Computed values

crystal & space group & theory & result & measured \\
\hline
ordered In$_{0.5}$Ga$_{0.5}$As$_{0.5}$Sb$_{0.5}$ & #25 & PBE & polycrystalline shear modulus in the Voigt-Reuss-Hill approximation 26.09 GPa; E$_{Hill}$ 65.79 GPa; polycrystalline Poisson's ratio ν (Hill average) 0.261; empirically estimated Vickers hardness 3.940 GPa; polycrystalline longitudinal sound velocity 3.898 km/s; aggregate shear-wave velocity V$_{S}$ 2.218 km/s & - \\
InSc$_{5}$N$_{6}$ & #164 & PBEsol & polycrystalline shear modulus in the Voigt-Reuss-Hill approximation 143.5 GPa; E$_{Hill}$ 350.0 GPa; elastic stiffness c11 420.2 GPa; elastic stiffness c12 108.2 GPa; elastic stiffness c13 100.4 GPa & - \\
Ca3VO4 & Pm-3m & PBEsol & polycrystalline shear modulus in the Voigt-Reuss-Hill approximation 88.51 GPa; E$_{Hill}$ 216.6 GPa; largest on-site spin moment 2.174 Bohr magnetons; polycrystalline Poisson's ratio ν (Hill average) 0.224; polycrystalline longitudinal sound velocity 7.942 km/s; aggregate shear-wave velocity V$_{S}$ 4.739 km/s & - \\
ordered InSe$_{0.75}$S$_{0.25}$ & #156 & PET-OMat-S+D3(BJ) (machine-learned potential) & polycrystalline shear modulus in the Voigt-Reuss-Hill approximation 10.83 GPa; E$_{Hill}$ 28.65 GPa; elastic stiffness c11 59.72 GPa; elastic stiffness c12 20.23 GPa; elastic stiffness c13 12.81 GPa; elastic stiffness c33 38.88 GPa & - \\
Al$_{3}$P$_{2}$As & #156 & SevenNet-l3i5 (machine-learned potential) & polycrystalline shear modulus in the Voigt-Reuss-Hill approximation 37.90 GPa; E$_{Hill}$ 98.28 GPa; elastic stiffness c11 142.6 GPa; elastic stiffness c12 57.42 GPa; elastic stiffness c13 44.67 GPa; elastic stiffness c33 146.9 GPa & - \\
WZ indium monophosphide & - & LDA & polycrystalline shear modulus in the Voigt-Reuss-Hill approximation 33.43 GPa; E$_{Hill}$ 86.63 GPa; elastic stiffness c11 118.9 GPa; elastic stiffness c12 51.90 GPa; elastic stiffness c13 39.18 GPa & InP (F-43m): shear modulus 34 GPa, Young's modulus 95 GPa (polycrystal) \\
Mg3Zn3W2N8 & Pm & SevenNet-l3i5 (machine-learned potential) & polycrystalline shear modulus in the Voigt-Reuss-Hill approximation 42.38 GPa; E$_{Hill}$ 113.8 GPa; polycrystalline Poisson's ratio ν (Hill average) 0.343; polycrystalline longitudinal sound velocity 5.442 km/s; aggregate shear-wave velocity V$_{S}$ 2.661 km/s; θ$_{D}$^el 378.6 K & - \\
LiAlO$_{2}$ (lithium aluminium oxide) & #92 & rigid-ion Morse (force field) & polycrystalline shear modulus in the Voigt-Reuss-Hill approximation 21.77 GPa; E$_{Hill}$ 61.76 GPa; elastic stiffness c11 119.6 GPa; elastic stiffness c12 117.5 GPa; elastic stiffness c13 124.8 GPa; elastic stiffness c33 236.8 GPa & - \\